First-principles data

We ran optB86b-vdW on GeSb2Se4 in R3m and found that its volume is 26 Å³/atom. When CuAu-ordered Al0.5In0.5As is calculated with DFT (PBEsol), the shear modulus (Hill average) is 31.89 GPa, the Young's modulus (Hill average) is 81.93 GPa, the energy of mixing from InAs and AlAs in the F-43m structure is 11.24 meV/atom, the Poisson's ratio (Hill average) is 0.285, the longitudinal speed of sound in a polycrystal is 4.713 km/s and the transverse speed of sound in a polycrystal is 2.586 km/s. We ran HSE06@PBE on wurtzite gallium(III) nitride in P63mc and found that its computed smallest direct gap is 3.198 eV. In experiments on it, the band gap is 3.42 eV (wurtzite, 300 K). When the MgYTl (10-10) surface in P-62m (6.5 Å film) is calculated with DFT (PBE), the mean distance to the nearest neighbour is 2.989 Å, the distance between the film's outermost nuclei is 5.019 Å and the shortest distance between two atoms is 2.917 Å. We ran RPBE on CsScMoWO8 in P3m1 and found that its volume is 22 Å³/atom. When aluminium tantalate in C2/c is calculated with DFT (PBE) (remark: doubtful: it includes the strain energy of another functional's geometry), the formation energy is -2.9 eV/atom. When a neutral Sn-on-Zr antisite defect in ZrSnTe in P4/nmm (24-atom cell) is calculated with DFT (PBE), the density of states within about 0.4 eV of the Fermi level is 0.274 states/eV per atom. We ran DFT (PBE) on LaSbTe in P4/nmm and found that its volume is 31 Å³/atom.